DFT results

compound; space group; functional; result; experimental value
CeNiAl2; Cmcm; PBEsol, at 300 K with vibrations; PBEsol volume at room temperature including vibrational effects 18.13 Å3/atom; -
L10 GaTi; -; isotropic Eliashberg theory in PBEsol; isotropic Migdal–Eliashberg critical temperature 0.1 K; -
AgYS₂; P3m1; DFT (r2SCAN); calculated lowest direct bandgap 2.70 eV; -
TlZr₂C MAX phase; -; DFT-PBEsol; electrical resistivity at 300 K 14 μΩ·cm; -
ZrCs₂O₃; Cmcm; hybrid DFT (HSE06); "ε_inf 3.17; frequency of the lowest-lying optic mode at the zone centre 37 cm⁻¹; max. Gamma-point phonon frequency (incl. LO/TO splitting) 736 cm⁻¹"; -
SnCdTl₂Se₄; I-42m; r2SCAN+rVV10; "crystallographic density Dx 7.12 g cm⁻³; ΔE vs. competing phases -20 meV/atom; cohesive energy (E_coh) 3.10 eV/atom"; density 7.144 g/cm³ (α, tetragonal, from X-ray lattice parameters)
Th₂CN; R-3m; DFT-PBEsol; electrical resistivity at 300 K 28 μΩ·cm; -
PaAs; Fm-3m; r2SCAN+rVV10; "crystallographic density Dx 10.63 g cm⁻³; ΔE vs. competing phases -152 meV/atom; cohesive energy (E_coh) 6.15 eV/atom; D(EF) 0.80 per eV per atom"; -
Rb2PbF6; P-3m1; DFT (r2SCAN); "ε_inf 2.25; frequency of the lowest-lying optic mode at the zone centre 41 cm⁻¹; max. Gamma-point phonon frequency (incl. LO/TO splitting) 518 cm⁻¹"; -
TaCu₂RbTe₄; Ama2; r2SCAN+rVV10; formation energy from the elements -0.5 eV/atom; -
CdAgNaSe₂; P3m1; DFT (r2SCAN); "crystallographic density Dx 5.51 g cm⁻³; ΔE vs. competing phases 16 meV/atom; cohesive energy (E_coh) 2.75 eV/atom"; -
LuKO₂; R-3m; hybrid DFT (HSE06); formation energy from the elements -2.8 eV/atom; -